According to GGA-PBEsol, VNbO$_{4}$ (Pbcn) has a DOS near E$_{F}$ (about ±0.4 eV) of 0.379 states/eV per atom, a spin polarization ratio near the Fermi energy of 59.76 % and a largest on-site spin moment of 1.345 μB.
According to DFT-LDA, a Si dopant on a Sb site (next to 4 Sb and 6 Zr) in Zr$_{3}$Sb$_{4}$ (I4/mmm) (with 25% silicon) has a DOS near E$_{F}$ (about ±0.4 eV) of 0.554 states/eV per atom.
At the r²SCAN+D3(BJ)-ATM level, a neutral H interstitial in Nb2MoGa2 (P4/mbm) (30-atom cell) shows a DOS near E$_{F}$ (about ±0.4 eV) of 0.412 states/eV per atom.
According to r2SCAN meta-GGA, the neutral Al vacancy in Ti$_{2}$MoAlC$_{2}$ (P6$_{3}$mc) (cell size N$_{atoms}$ = 48) has a DOS near E$_{F}$ (about ±0.4 eV) of 0.411 states/eV per atom.
According to r2SCAN meta-GGA, VW$_{3}$Cr$_{4}$ (P4/mmm) has a DOS near E$_{F}$ (about ±0.4 eV) of 0.529 states/eV per atom.
At the GFN1-xTB (tight binding) level, Al substituting for Ga in GaB4P5 (R3m) (1 in 4) shows a DOS near E$_{F}$ (about ±0.4 eV) of 0.018 states/eV per atom.
According to TASK, BaMgZn$_{2}$Ga$_{2}$ (P$\bar{3}$m1) has a DOS near E$_{F}$ (about ±0.4 eV) of 0.372 states/eV per atom.
At the GGA-PBEsol level, a neutral Ti vacancy in Ti3Cu4Si2 (P-62m) (27-atom cell) shows a DOS near E$_{F}$ (about ±0.4 eV) of 0.578 states/eV per atom.
According to TM, neutral antisite Ti on the In sublattice in Ti$_{2}$Ir$_{2}$In (P4/mbm) (cell size N$_{atoms}$ = 30) has a DOS near E$_{F}$ (about ±0.4 eV) of 0.644 states/eV per atom.
At the GGA-PBEsol level, Co substituting for Fe in FeIr3 (Pm-3m) (1 in 8) (remark: doubtful: the cells may be in different spin or electronic states, so their differences needn't come from the stated change) shows a DOS near E$_{F}$ (about ±0.4 eV) of 1.142 states/eV per atom, a spin polarization ratio near the Fermi energy of 11.02 %, a total spin magnetic moment of the cell of 7.109 μB and a largest on-site spin moment of 2.418 μB.
According to GFN1-xTB (tight binding), TaSi$_{6}$C$_{7}$ (R3m) (remark: doubtful: the average over energy may be far from the value at the Fermi level itself, and can even change the other way) has a DOS near E$_{F}$ (about ±0.4 eV) of 0.199 states/eV per atom.
At the GGA-PBEsol level, W substituting for Ta (site 1 of 3) in Ta6VC7 (R-3m) (16.7% W) shows a DOS near E$_{F}$ (about ±0.4 eV) of 0.371 states/eV per atom.